VOF (vanadium(III) oxyfluoride) in P21/c; r2SCAN+U; heat of formation: -2.83 eV atom⁻¹